Computed values

compound; space group; functional; remark; result
monoclinic Cs2F2GaH4Li; C2/m, monoclinic; PBEsol; -; "mean separation ⟨d⟩ between fluorine and its 2 closest neighbors 2.010 angstrom; mean separation ⟨d⟩ between hydrogen and its 2 closest neighbors 1.876 angstrom"
orthorhombic FHHfTe; Pmmm, orthorhombic; PBEsol; doubtful; mean separation ⟨d⟩ between fluorine and its 2 closest neighbors 2.046 angstrom